Calculations on the band of the O-H stretch of weakly hydrogen-bonded OH bonded to Si (the higher in wavenumber of 2 such; 2 modes per cell) at the reacting site before the step O-H* + SiMe3(NMe2) → O-SiMe3* + HNMe2 on α-cristobalite SiO2(101) with 4.9 single silanols per nm² (1.6 nm² cell) with PBEsol (remark: not checked against measurements) yield an infrared intensity (per cell, field normal to the surface) of 2.6 km/mol.